DFT results

1. splitting of Co(CH2CHCH2)(CO)* into Co(CH2CHCH2)* and CO* on the CoSi2(111) surface with silicon as the outermost layer: harmonic transition-state theory on RPBE//rev-vdW-DF2 log10 of the forward rate coefficient in s⁻¹ at 200 °C 9.4, log10 of the forward rate coefficient in s⁻¹ at 300 °C 10.1, log10 of the forward rate coefficient in s⁻¹ at 400 °C 10.5, log10(k_rev/s⁻¹) at 300 °C, per site at unit coverages 4.0
2. dissociation of cyclo[C(CH2CH3)CH2CH2CH2CH]* into cyclo[C(CH2CH3)CH2CH2CHCH]* and H* on the Si-terminated IrSi(011) surface (axes b < a < c): harmonic transition-state theory on RPBE//rev-vdW-DF2 (remark: the reactant is unbound in this method, so this means little) log10 of the forward rate coefficient in s⁻¹ at 200 °C 6.3, log10 of the forward rate coefficient in s⁻¹ at 300 °C 7.6, log10 of the forward rate coefficient in s⁻¹ at 400 °C 8.5
3. Ir(CH3C(O)CC(CH3)O)(C2H4)2(ads) → Ir(C2H4)2(ads) + CH3C(O)CC(CH3)O(ads) on Ir(211): harmonic transition-state theory on RPBE//rev-vdW-DF2 log10 of the forward rate coefficient in s⁻¹ at 200 °C 11.8, log10 of the forward rate coefficient in s⁻¹ at 300 °C 12.1, log10 of the forward rate coefficient in s⁻¹ at 400 °C 12.3, log10(k_rev/s⁻¹) at 300 °C, per site at unit coverages -2.8
4. reaction H2* + Cl* → HCl* + H* on Al-terminated θ-CuAl2(001): harmonic transition-state theory on optB88-vdW//rev-vdW-DF2 (remark: the same calculation in rev-vdW-DF2 missed its lab check on barriers) log10 k_fwd (s⁻¹ per site, unit coverages) at 200 °C -6.1, log10 k_fwd (s⁻¹ per site, unit coverages) at 300 °C -3.4, log10 k_fwd (s⁻¹ per site, unit coverages) at 400 °C -1.5, log10(k_rev/s⁻¹) at 300 °C, per site at unit coverages 11.2
5. SiF3N(CH3)2(a) → N(CH3)2(a) + SiF3(a), CoSi(100), Co/Si termination: harmonic transition-state theory on rev-vdW-DF2 (remark: this method missed its lab check on barriers; the saddle is mainly another motion than the bond's breaking) log10 of the forward rate coefficient in s⁻¹ at 200 °C 6.9, log10 of the forward rate coefficient in s⁻¹ at 300 °C 7.8, log10 of the forward rate coefficient in s⁻¹ at 400 °C 8.5, common logarithm of the reaction probability per molecule striking the surface from the gas at 300 °C -3.1
6. CHCHC(a) → CCHC(a) + H(a) on the Rh(111) surface with a preadsorbed iodine density of 4.0 atoms/nm², surface cell area 1.01 nm²: harmonic transition-state theory on optB88-vdW//rev-vdW-DF2 (remark: the same calculation in rev-vdW-DF2 missed its lab check on clean surfaces' barriers) log10 of the forward rate coefficient in s⁻¹ at 200 °C 4.5, log10 of the forward rate coefficient in s⁻¹ at 300 °C 6.0, log10 of the forward rate coefficient in s⁻¹ at 400 °C 7.1, log10(k_rev/s⁻¹) at 300 °C, per site at unit coverages 9.0
7. loss of one Br atom from adsorbed SiBr2CH3 to the surface, forming SiBrCH3* and Br*, on Si-terminated MoSi2(112) in the tetragonal phase: harmonic transition-state theory on optB88-vdW//rev-vdW-DF2 (remark: the same calculation in rev-vdW-DF2 missed its lab check on barriers) log10 of the forward rate coefficient in s⁻¹ at 200 °C 6.9, log10 of the forward rate coefficient in s⁻¹ at 300 °C 7.9, log10 of the forward rate coefficient in s⁻¹ at 400 °C 8.5, log10(k_rev/s⁻¹) at 300 °C, per site at unit coverages 5.3
8. the reaction WO(OH)Cl2* + H* → WOCl2* + H2O* on Si-terminated tetragonal WSi2(112): harmonic transition-state theory on rev-vdW-DF2 (remark: this method missed its lab check on barriers; the surface itself rearranges; the saddle is only one stage's, and another may be higher; DFT didn't follow the whole path) log10 k_fwd (s⁻¹ per site, unit coverages) at 200 °C -8.5, log10 k_fwd (s⁻¹ per site, unit coverages) at 300 °C -4.3, log10 k_fwd (s⁻¹ per site, unit coverages) at 400 °C -1.3
9. CHCHC(CHC)CHC(a) → CCHC(CHC)CHC(a) + H(a) on the Ni(111) facet: harmonic transition-state theory on rev-vdW-DF2 (remark: this method missed its lab check on barriers) log10 of the forward rate coefficient in s⁻¹ at 200 °C 7.9, log10 of the forward rate coefficient in s⁻¹ at 300 °C 8.8, log10 of the forward rate coefficient in s⁻¹ at 400 °C 9.5, log10(k_rev/s⁻¹) at 300 °C, per site at unit coverages 8.1
10. reaction W(OH)* + H* → W* + H2O* on W(110): harmonic transition-state theory on RPBE//rev-vdW-DF2 (remark: the saddle is only one stage's, and another may be higher; DFT didn't follow the whole path) log10 k_fwd (s⁻¹ per site, unit coverages) at 200 °C -6.9, log10 k_fwd (s⁻¹ per site, unit coverages) at 300 °C -3.2, log10 k_fwd (s⁻¹ per site, unit coverages) at 400 °C -0.6, log10(k_rev/s⁻¹) at 300 °C, per site at unit coverages 11.5
11. elementary step SiHCl2* + * → SiHCl* + Cl* on NiSi2(111) with Si termination: harmonic transition-state theory on RPBE//rev-vdW-DF2 log10 of the forward rate coefficient in s⁻¹ at 200 °C 3.4, log10 of the forward rate coefficient in s⁻¹ at 300 °C 5.0, log10 of the forward rate coefficient in s⁻¹ at 400 °C 6.1, log10(k_rev/s⁻¹) at 300 °C, per site at unit coverages 4.2
12. CCCCC* formation from the C5* ring on Mo(110), ring-C5: a ring of bare carbon atoms: harmonic transition-state theory on r2SCAN+rVV10//rev-vdW-DF2 (remark: the same calculation in rev-vdW-DF2 missed its lab check on barriers) log10 of the forward rate coefficient in s⁻¹ at 200 °C 9.5, log10 of the forward rate coefficient in s⁻¹ at 300 °C 10.2, log10 of the forward rate coefficient in s⁻¹ at 400 °C 10.6, log10 kr (s⁻¹) for the reverse reaction at 300 °C -2.9
13. reaction CH3C(CH2)C(CH2)(CH3)O* → dmbd* + O* on Ru(10-11), dmbd: 2,3-dimethylbutadiene: harmonic transition-state theory on r2SCAN+rVV10//rev-vdW-DF2 (remark: the same calculation in rev-vdW-DF2 missed its lab check on barriers) log10 of the forward rate coefficient in s⁻¹ at 200 °C 8.9, log10 of the forward rate coefficient in s⁻¹ at 300 °C 9.7, log10 of the forward rate coefficient in s⁻¹ at 400 °C 10.2, log10(k_rev/s⁻¹) at 300 °C, per site at unit coverages -1.4
14. elementary step AlH2I* + * → AlH2* + I* on Al3Ti(110) with Al termination: harmonic transition-state theory on r2SCAN+rVV10//rev-vdW-DF2 (remark: the same calculation in rev-vdW-DF2 missed its lab check on barriers) log10 of the forward rate coefficient in s⁻¹ at 200 °C 10.3, log10 of the forward rate coefficient in s⁻¹ at 300 °C 10.7, log10 of the forward rate coefficient in s⁻¹ at 400 °C 11.0, log10(k_rev/s⁻¹) at 300 °C, per site at unit coverages 11.8, common logarithm of the reaction probability per molecule striking the surface from the gas at 300 °C 0.0
15. reaction cyclo[C(CH2CH3)(SiCl)CHCHCHCH]* → cyclo[C(CH2CH3)(Si)CHCHCHCH]* + Cl* on Ni/Si-terminated NiSi(010) (axes b < a < c): harmonic transition-state theory on optB88-vdW//rev-vdW-DF2 (remark: the same calculation in rev-vdW-DF2 missed its lab check on barriers) log10 of the forward rate coefficient in s⁻¹ at 200 °C 9.4, log10 of the forward rate coefficient in s⁻¹ at 300 °C 10.0, log10 of the forward rate coefficient in s⁻¹ at 400 °C 10.4, log10(k_rev/s⁻¹) at 300 °C, per site at unit coverages 9.9
16. the reaction CF2C(O)CHC(CF)O* → CC(O)CHC(CF2)O* + F* on Cu(111): harmonic transition-state theory on r2SCAN+rVV10//rev-vdW-DF2 (remark: the same calculation in rev-vdW-DF2 missed its lab check on barriers) log10 of the forward rate coefficient in s⁻¹ at 200 °C 7.6, log10 of the forward rate coefficient in s⁻¹ at 300 °C 8.7, log10 of the forward rate coefficient in s⁻¹ at 400 °C 9.4, log10(k_rev/s⁻¹) at 300 °C, per site at unit coverages 3.8
17. reaction P2* → 2 P* on Si-terminated MnP-type RhSi(011) (axes b < a < c): harmonic transition-state theory on optB88-vdW//rev-vdW-DF2 (remark: the same calculation in rev-vdW-DF2 missed its lab check on barriers) log10 of the forward rate coefficient in s⁻¹ at 200 °C 8.7, log10 of the forward rate coefficient in s⁻¹ at 300 °C 9.5, log10 of the forward rate coefficient in s⁻¹ at 400 °C 10.0, log10(k_rev/s⁻¹) at 300 °C, per site at unit coverages 8.7
18. Al(CH3)Cl2(a) → AlCl2(a) + CH3(a), Al3Sc(111), Al/Sc termination: harmonic transition-state theory on RPBE//rev-vdW-DF2 log10 of the forward rate coefficient in s⁻¹ at 200 °C 3.4, log10 of the forward rate coefficient in s⁻¹ at 300 °C 4.9, log10 of the forward rate coefficient in s⁻¹ at 400 °C 5.9, log10(k_rev/s⁻¹) at 300 °C, per site at unit coverages 7.2, common logarithm of the reaction probability per molecule striking the surface from the gas at 300 °C -5.4
19. the reaction Mo(Cp)* → Mo* + (Cp)* on Mo/N-terminated β-Mo2N(001): harmonic transition-state theory on optB88-vdW//rev-vdW-DF2 (remark: the same calculation in rev-vdW-DF2 missed its lab check on barriers; no saddle, and the path may rise further) log10 of the forward rate coefficient in s⁻¹ at 200 °C 2.5, log10 of the forward rate coefficient in s⁻¹ at 300 °C 4.3, log10 of the forward rate coefficient in s⁻¹ at 400 °C 5.6, log10(k_rev/s⁻¹) at 300 °C, per site at unit coverages 11.6
20. reaction Ru(chd)(CO)3* → Ru(chd)(CO)2* + CO* on Ru/Si-terminated CsCl-type RuSi(110) precovered with 12.9 Si per nm², 1.7 nm² cell, chd: 1,3-cyclohexadiene: harmonic transition-state theory on RPBE//rev-vdW-DF2 (remark: may be too fast, as any rise to the separated fragments isn't counted; the reactant is unbound in this method, so this means little) log10 of the forward rate coefficient in s⁻¹ at 200 °C -5.2, log10 of the forward rate coefficient in s⁻¹ at 300 °C -2.4, log10 of the forward rate coefficient in s⁻¹ at 400 °C -0.4
21. dissociation of adsorbed Hf(NH2)Cl3 into adsorbed Hf(NH)Cl3 and H on the Hf/N-terminated HfN(100) surface: harmonic transition-state theory on r2SCAN+rVV10//rev-vdW-DF2 (remark: the same calculation in rev-vdW-DF2 missed its lab check on barriers; the program warned about an electronic state) log10 of the forward rate coefficient in s⁻¹ at 200 °C -0.2, log10 of the forward rate coefficient in s⁻¹ at 300 °C 2.1, log10 of the forward rate coefficient in s⁻¹ at 400 °C 3.8, log10(k_rev/s⁻¹) at 300 °C, per site at unit coverages -3.9
22. elementary step COH* + * → CO* + H* on Mo3Si(110) with Si termination: harmonic transition-state theory on RPBE//rev-vdW-DF2 log10 of the forward rate coefficient in s⁻¹ at 200 °C 9.6, log10 of the forward rate coefficient in s⁻¹ at 300 °C 10.1, log10 of the forward rate coefficient in s⁻¹ at 400 °C 10.5, log10(k_rev/s⁻¹) at 300 °C, per site at unit coverages -0.4
23. formation of Ta(CH3C(CH2)CH3)Cl4* and H* from Ta(CH3CH(CH2)CH3)Cl4* on the Al-terminated (110) facet of Al3Ta: harmonic transition-state theory on RPBE//rev-vdW-DF2 (remark: the barrier may be too low, as DFT didn't follow the whole path) log10 of the forward rate coefficient in s⁻¹ at 200 °C 2.7, log10 of the forward rate coefficient in s⁻¹ at 300 °C 4.5, log10 of the forward rate coefficient in s⁻¹ at 400 °C 5.7, log10(k_rev/s⁻¹) at 300 °C, per site at unit coverages 7.8
24. the reaction Ta(NH3)I3* → TaI3* + NH3* on N-terminated ε-TaN(10-11): harmonic transition-state theory on rev-vdW-DF2 (remark: this method missed its lab check on barriers; only an estimate, as no saddle converged) log10 of the forward rate coefficient in s⁻¹ at 200 °C 7.5, log10 of the forward rate coefficient in s⁻¹ at 300 °C 8.6, log10 of the forward rate coefficient in s⁻¹ at 400 °C 9.5, log10(k_rev/s⁻¹) at 300 °C, per site at unit coverages 1.7
25. reaction AlH(Cp)* → AlH* + (Cp)* on Al/Ni-terminated NiAl(110): harmonic transition-state theory on optB88-vdW//rev-vdW-DF2 (remark: the same calculation in rev-vdW-DF2 missed its lab check on barriers; the barrier may be too low, as DFT didn't follow the whole path) log10 of the forward rate coefficient in s⁻¹ at 200 °C -1.3, log10 of the forward rate coefficient in s⁻¹ at 300 °C 1.1, log10 of the forward rate coefficient in s⁻¹ at 400 °C 2.7, log10(k_rev/s⁻¹) at 300 °C, per site at unit coverages 5.0
26. elementary step CH2CH* + * → C2H2* + H* on TaSi2(10-12) with Si termination: harmonic transition-state theory on r2SCAN+rVV10//rev-vdW-DF2 (remark: the same calculation in rev-vdW-DF2 missed its lab check on barriers) log10 of the forward rate coefficient in s⁻¹ at 200 °C 5.5, log10 of the forward rate coefficient in s⁻¹ at 300 °C 6.8, log10 of the forward rate coefficient in s⁻¹ at 400 °C 7.7, log10(k_rev/s⁻¹) at 300 °C, per site at unit coverages 6.2